Simulation summary

crystal; symmetry; system; theory; remark; substitution energy [eV]
Y3Sc5S8; R-3m; In substituting for Sc (site 1 of 3), 1 in 10; DFT-r2SCAN; -; 3.04
lanthanum thorium platinum silicide LaThPt4Si4; C2/m, #12; As incorporated on the Si sublattice (site 2 of 2), substitution level 1/12; PET-OMat-S (machine-learned potential); -; 0.19
barium platinum silicide BaPtSi3; I4mm, #107; Au incorporated on the Pt sublattice, substitution level 1/5; DFT-r2SCAN; -; 1.22
wurtzite magnesium selenide; P6_3mc, #186; Ga incorporated on the Mg sublattice, substitution level 1/24; r2SCAN+D3(BJ); doubtful: it includes the strain energy of another functional's geometry; 2.86
scandium indium aluminum nitride ScInAl2N4; C2/m, #12; Pb incorporated on the Al sublattice, substitution level 1/8; SCAN+rVV10; doubtful: it includes the strain energy of another functional's geometry; 7.48
Ca-Cu-Al compound Ca2Cu7Al3; P2/m, #10; In incorporated on the Al sublattice (next to 2 Al and 6 Cu), substitution level 1/6; DFT-r2SCAN; -; 0.39
Pt7Cu; Fm-3m; Cd substituting for Cu, 1 in 4; DFT-r2SCAN; -; -0.61
NbBaP2O8; C2/m, #12; Cl incorporated on the O sublattice (site 2 of 3), substitution level 1/24; r2SCAN+D3(BJ); -; 3.81
Sn3Pb4S6Se; Cm, #8; Cd incorporated on the Pb sublattice (site 1 of 4), substitution level 1/12; r2SCAN+rVV10; -; 0.01
Ca5Ir3O12; P-62m; Cd substituting for Ca (6-fold site), 1 in 10; DFT-r2SCAN; -; 4.62
Cr3Si-type trimolybdenum silicide; -; W incorporated on the Si sublattice, substitution level 1/8; DFT-r2SCAN; -; 2.43
Zr2MoFe3; R-3m; Y substituting for Zr, 1 in 12; MACE-MPA-0 (machine-learned potential); -; 0.75
Ga5In2P3Sb4; P1, #1; Zn incorporated on the Ga sublattice (site 3 of 5), substitution level 1/15; DFT-r2SCAN; -; 0.42
Ca2PtPd; P4/mmm; Ag substituting for Pd, 1 in 8; SevenNet-0 (machine-learned potential); -; 0.66
reidite (zirconium orthosilicate); -; Cr incorporated on the Si sublattice, substitution level 1/8; DFT-r2SCAN; -; 3.04
rubidium silver bromide Rb2AgBr3; Pnma, #62; Pt incorporated on the Ag sublattice, substitution level 1/8; DFT-HSE06; doubtful: it includes the strain energy of another functional's geometry; 2.31